{"formula": "rearranged form of fluorinated monoclinic HfO2(-111), with F, then modified (O replaced by 2 F: 1.5 per nm²)", "case": "recoil ejection of HfF5 from the surface, kick along the outward normal to the group HfF5 as a whole with ligands that it shared with its neighbours, which has 2 Hf-O, 1 Hf-F and 5 F-Hf bonds to the surface and whose Hf lies 3.77 Å below the highest atom, 1.31 nm² cell at 0 K, one trajectory after a recoil of 13.84 eV, the departing fragment being the kicked atoms with any ligands that hung on them, less any that have broken away", "xc": "r2SCAN molecular dynamics", "remark": "may be off, as the trajectory didn't conserve energy well", "rise of the leaving fragment at t = 166.11 fs [Å]": 3.57, "rise of the leaving fragment at t = 195.79 fs [Å]": 4.02, "rise of the leaving fragment at t = 231.21 fs [Å]": 4.50, "rise of the leaving fragment at t = 278.42 fs [Å]": 5.02, "rise of the leaving fragment at t = 327.51 fs [Å]": 5.50}